aqueous [Mn(C6H4O2)(OH)(H2O)2]⁻, distorted trigonal bipyramidal, sextet, ligand bound by 2 phenolic O; ligand, in any protonation state: catecholate / B3LYP-D4/C-PCM with no outer waters / O–H bond length for the most positively charged H 0.971 Å / zero-point energy 378.6 kJ mol⁻¹ / CN of Mn 5
aqueous [Ge(C2H4O2)(OH)3]⁻, trigonal bipyramidal, singlet, ligand bound by 2 alcohol O; ligand, in any protonation state: ethylene glycol / B3LYP-D4/C-PCM with no outer waters / O–H bond length for the most positively charged H 0.969 Å / zero-point energy 275.2 kJ mol⁻¹ / CN of Ge 5
aqueous [WO2(C3H4O3)(OH)(H2O)]⁻, distorted octahedral, singlet, ligand bound by 1 alcohol O and 1 carboxyl O; ligand, in any protonation state: L-lactate / B3LYP-D4/C-PCM with no outer waters / O–H bond length for the most positively charged H 0.971 Å / zero-point energy 304.8 kJ mol⁻¹ / CN of W 6
aqueous [Cu(HO2)(H2O2)(O2)(H2O)], square planar, triplet, ligand bound by 2 O and 1 OH, protonated at O ×2 and coordinated O; ligand, in any protonation state: peroxide / B3LYP-D4/C-PCM with no outer waters (remark: a ligand is largely a radical, so the oxidation state is only formal) / O–H bond length for the most positively charged H 0.972 Å / zero-point energy 198.0 kJ mol⁻¹ / CN of Cu 4
aqueous [Zn(C7H4O3)(H2O)4] complex, octahedral, singlet, ligand bound by 1 carboxyl O and 1 phenolic O; ligand, in any protonation state: salicylate / B3LYP-D4/C-PCM with no outer waters / O–H bond length for the most positively charged H 0.971 Å / zero-point energy 506.4 kJ mol⁻¹ / CN of Zn 6
[Sn(C6H4O2)(OH)4]2- in aqueous media, octahedral, singlet, ligand bound by 2 phenolic O; ligand, in any protonation state: catecholate / B3LYP-D4/C-PCM with no outer waters / O–H bond length for the most positively charged H 0.969 Å / zero-point energy 359.1 kJ mol⁻¹ / CN of Sn 6
aqueous [WCl2(OH)3(H2O)]⁻, octahedral, triplet / B3LYP-D4/C-PCM with no outer waters / O–H bond length for the most positively charged H 0.972 Å / zero-point energy 174.6 kJ mol⁻¹ / CN of W 6